Calculated properties

## LaCO (C2/m)
r²SCAN results
average QTAIM atomic volume of La: 19.5 Å³
average QTAIM atomic volume of C: 17.1 Å³
average QTAIM atomic volume of O: 15.2 Å³